According to PET-MAD-S 1.6 (machine-learned potential), ordered Mg0.4Zn0.6Se in #119 has an elastic constant C44 of 31.89 GPa, a Poisson's ratio (Hill) of 0.311, a polycrystalline longitudinal elastic wave velocity vl of 4.442 km/s, an isotropic aggregate VS of 2.326 km/s and an elastic-constant Debye temperature TD of 268.2 K.
At the GGA-PBEsol level, Ag3AsO4 in R3c shows an elastic constant C44 of 15.42 GPa, a Poisson's ratio (Hill) of 0.422, a polycrystalline longitudinal elastic wave velocity vl of 3.588 km/s, an isotropic aggregate VS of 1.321 km/s and an elastic-constant Debye temperature TD of 184.3 K.
At the rVV10 level, SbSeBr (antimony selenide bromide) in #156 shows an elastic constant C44 of 12.09 GPa and a Poisson's ratio (Hill) of 0.282.
According to PET-MAD-S 1.6 (machine-learned potential), Sc4AgZn2Al in R-3m has an elastic constant C44 of 38.07 GPa, a Poisson's ratio (Hill) of 0.257, a polycrystalline longitudinal elastic wave velocity vl of 5.213 km/s, an isotropic aggregate VS of 2.983 km/s and an elastic-constant Debye temperature TD of 368.6 K.
At the PET-MAD-S 1.6 (machine-learned potential) level, Hf3PtCu2Zn3 in P-62m (remark: doubtful: it relaxed to a cell whose proportions differ from the given one's by over 8%) shows an elastic constant C44 of 78.66 GPa, a Poisson's ratio (Hill) of 0.351, a polycrystalline longitudinal elastic wave velocity vl of 4.032 km/s, an isotropic aggregate VS of 1.933 km/s and an elastic-constant Debye temperature TD of 255.8 K.
According to PET-OMat-S (machine-learned potential), NiCu2Sn4 in #166 has an elastic constant C44 of 30.91 GPa, a Poisson's ratio (Hill) of 0.348, a polycrystalline longitudinal elastic wave velocity vl of 3.811 km/s, an isotropic aggregate VS of 1.840 km/s and an elastic-constant Debye temperature TD of 227.1 K.
At the PET-OMat-S (machine-learned potential) level, Rh5Co7 in #156 shows an elastic constant C44 of 87.52 GPa and a Poisson's ratio (Hill) of 0.236.
At the GGA-PBEsol level, Sc2Zr3Zn2 in #160 shows an elastic constant C44 of 34.16 GPa, a Poisson's ratio (Hill) of 0.298, a polycrystalline longitudinal elastic wave velocity vl of 4.947 km/s, an isotropic aggregate VS of 2.655 km/s and an elastic-constant Debye temperature TD of 325.1 K.